Calculated properties

When La₃Rh₂C₂N₃ in No. 139 is calculated with r2SCAN meta-GGA, the shear modulus of elasticity is 75.4 GPa, the modulus of elasticity in tension is 197 GPa, the Poisson ratio (ν) is 0.31, the crystallographic density Dx is 7.85 g/cm3, the bulk modulus (K) is 168 GPa and the AU is 1.2.
When CuCaGe₂O₆ in No. 14 is calculated with r2SCAN meta-GGA, the bulk-to-shear modulus ratio is 2.26, the compressional wave velocity is 6.00 km s⁻¹, the transverse sound velocity is 3.17 km s⁻¹, the average elastic wave velocity vm is 3.54 km s⁻¹, the θ_Debye is 464 K and the minimum lattice contribution to the thermal conductivity is 1.3 W/(m K).
We ran r2SCAN meta-GGA on Al₂LaB₂₈ in No. 1 and found that its formation energy from the elements is -0.15 eV per atom.
We ran r2SCAN+rVV10 on C₁₈H₁₆CuNa₂O₁₆ in No. 2 and found that its average Na Bader charge is 0.90 e, its average Cu Bader charge is 1.21 e, its average H Bader charge is 0.43 e, its average C Bader charge is 0.56 e and its average O Bader charge is -1.25 e.
When C₃₄H₂₂N₆O₁₄Zn₄ in No. 2 is calculated with r2SCAN+rVV10, the bulk modulus (K) is 28.2 GPa.
When In₂Pd₉Nb in No. 123 is calculated with r2SCAN meta-GGA, the L* is 85, the CIELAB a* (+ red, − green) is -1, the yellowness (b*) is 6 and the CIELAB chroma is 6.
We ran r2SCAN meta-GGA on UY₂As₃ in No. 139 and found that its average Bader volume of Y is 15.8 Å3, its average Bader volume of U is 22.0 Å3 and its average Bader volume of As is 32.0 Å3.
We ran r2SCAN+rVV10 shifted to the HSE06 gap on AuBaSbSe₃ in No. 11 and found that its refractive index na at 589 nm is 3.78, its refractive index n for 589 nm light polarised normal to (001) is 3.83 and its nb(589 nm) is 3.95.
When Ta₃La₂Si₄ in No. 14 is calculated with r2SCAN meta-GGA, the resistivity–mean free path product along the worst axis is 39.9 ×10⁻¹⁶ Ω m².
We ran r2SCAN+rVV10 on SnPa₂S₆ in No. 15 and found that its energy spacing of the two uppermost valence bands is 0.12 eV.
We ran r2SCAN+rVV10 on InAlBi2 in I-42d and found that its compression modulus is 42 GPa.
We ran r2SCAN+rVV10 on Bi3InSe6 in Cmc21 and found that its average Bader volume of Bi is 24.1 Å3, its average Bader volume of In is 21.4 Å3 and its average Bader volume of Se is 31.9 Å3.
We ran HSE06 hybrid DFT on ordered Y₂GeSe₀.₅S₀.₅ in No. 10 and found that its calculated band-gap energy is 0.00 eV.
When Zn₂PtMg₄ in No. 166 is calculated with r2SCAN meta-GGA, the formation energy from the elements is -0.32 eV per atom.
When GaSe (P63/mmc) is measured, the hole mass is 0.8 m_e (hexagonal, in the basal plane) and the hole mass is 0.2 m_e (hexagonal, along c). We ran r2SCAN+rVV10 on β-gallium(II) selenide and found that its ab-plane hole mass is 1.6 m0 and its c-axis hole effective mass is 0.15 m0.
When Si₅H₈Cl₄ in No. 82 is calculated with r2SCAN+rVV10, the electron effective mass m* is 0.60 m0.
When Sn₂Ga₃In₄ in No. 15 is calculated with r2SCAN meta-GGA, the formation energy from the elements is 0.09 eV per atom.
We ran r2SCAN meta-GGA on IrMg₁₃ in No. 12 and found that its compression modulus is 49 GPa.
When CoCu₂AgF₈ in No. 1 is calculated with r2SCAN+U+rVV10, the elastic constant C45 is -6.3 GPa, the elastic constant C46 is 7.7 GPa and the elastic constant C56 is 1.1 GPa.
When Ca₂RbCl₅ in No. 71 is calculated with r2SCAN+rVV10, the electron DOS mass mde is 0.95 m0, the NC (300 K) is 2.3e+19 cm^-3, the spacing of the two lowest CBs is 0.46 eV, the hole effective mass is 8.6 m0, the effective hole mass for density of states calculations is 10 m0 and the hole effective density of states (Nv) at 300 K is 7.9e+20 cm^-3.
We ran r2SCAN meta-GGA on Pd₂La₂GeP in No. 187 and found that its partial DOS of La 5d states at EF per eV and La atom is 0.41, its partial DOS of La 4f states at EF per eV and La atom is 0.061, its partial DOS of Pd 4d states at EF per eV and Pd atom is 0.30, its partial DOS of Ge 4s states at EF per eV and Ge atom is 0.012, its partial DOS of Ge 4p states at EF per eV and Ge atom is 0.92 and its partial DOS of P 3p states at EF per eV and P atom is 0.24.
When MnAlO(PO4) in P21/c is calculated with r2SCAN+U, the nearest-neighbour bond length d(P–O) is 1.53 angstrom, the nearest-neighbour bond length d(Al–O) is 1.74 angstrom and the nearest-neighbour bond length d(Mn–O) is 2.13 angstrom.
We ran r2SCAN+rVV10 on MgGeSb₂ in No. 122 and found that its average Mg Bader charge is 1.53 e, its average Ge Bader charge is 0.03 e and its average Sb Bader charge is -0.78 e.
When Cu₄Ni₃Hf₂ in No. 12 is calculated with r2SCAN meta-GGA, the magnitude of CQ(Cu) is 16.5 MHz and the highest Cu NQR frequency is 8.53 MHz.